Q: What does DD-RSH-CAM give for substitutional palladium on the indium site (Pd_In) in InSb-I (remark: this charge state isn't settled)?
A: The distance between Pd and its nearest neighbor Sb in the -1 charge state is 2.58 Å and the magnitude of the Pd displacement from its lattice site for defect charge -1 is 0.05 Å.